Simulation summary

Within r2SCAN, tetragonal In<sub>3</sub>TiZr<sub>12</sub> in P4/mmm is found to have an unscreened Drude plasma energy of 2.67 eV, a minimum unscreened plasma energy over polarizations of 2.38 eV, a position of the lowest plasmon resonance of 15.92 eV, a −ε<sub>1</sub>/ε<sub>2</sub> at 633 nm of 0.20, a percentage of solar radiation absorbed by an opaque slab of 38 % and a visible light transmission (VLT) through a 10 nm film of 22 %.
Within r²SCAN+rVV10, rhombohedral AuLaS in R-3m is found to have a DOS at the Fermi level of 0.33 per eV per atom.
orthorhombic GdSeO<sub>3</sub>Br in Pnma was studied in HSE06, where its calculated energy band gap equals 5.54 eV.
C13H9N2O3ReS in No. 2 was studied in r²SCAN+rVV10 shifted to the HSE06 gap, where its calculated absorption threshold measured from the band-gap energy equals 0.06 eV, its direct absorption edge (α = 10 μm⁻¹) equals 3.43 eV, its α<sub>dir</sub>(589 nm) equals 0.00 per μm and its maximum theoretical PV efficiency for a 0.5-micrometer-thick absorber (direct absorption only) equals 6.2 %.
Within r²SCAN+rVV10, rhombohedral InTl<sub>4</sub>Rb<sub>3</sub>I<sub>8</sub> in R-3m is found to have an atomic volume of 44.4 A^3/atom.
tetragonal V<sub>2</sub>LaSi<sub>2</sub>C in P4/mmm was studied in r2SCAN, where its bulk elastic modulus equals 143 GPa.
Within r2SCAN, rhombohedral AuPdRh<sub>2</sub>Ba<sub>6</sub> in R3 is found to have a bulk elastic modulus of 26 GPa.
Within r2SCAN, tetragonal Pd<sub>2</sub>Nb<sub>3</sub> in I4/mmm is found to have a CIE 1976 lightness of 82, a CIE 1976 a* coordinate of 2, a CIE 1976 b* coordinate of 5 and a chroma in the CIE L*a*b* colour space of 5.